Within GGA-PBE, a (100) slab of VO₂ (thickness ~9 Å, S replacing the outermost O atoms) is found to have a work function of 5.91 eV. Within GGA-PBEsol, a (100)-oriented Sc₃Pb surface [I4/mmm] (4.3 Å slab) is found to have a work function of 3.28 eV. The (111) surface of CdH2 [Fm-3m] (11.7 Å film) was studied in HSE (remark: doubtful: the cells may differ in a second way, such as a distortion that only some of them made, so their differences needn't come from the stated change), where its work function equals 3.77 eV. An atomically thin sheet of GeSe₂ [P3̄m1] (2-layer-thick film) was studied in PBE+D3(BJ), where its work function equals 5.52 eV. The (11-20) surface of RhCo [P-6m2] (8.0 Å film) was studied in GGA-PBE, where its work function equals 4.42 eV. a (100)-oriented NbAs₂ surface [C2/m] (16.3 Å slab) was studied in revPBE, where its work function equals 4.40 eV. Within LDA, the (010) surface of PdAuSn8 [C222] (17.6 Å film) is found to have a work function of 4.26 eV. Within GGA-PBEsol, a (100)-oriented D022-TiGa₃ surface [I4/mmm] (7.5 Å slab) is found to have a work function of 4.43 eV.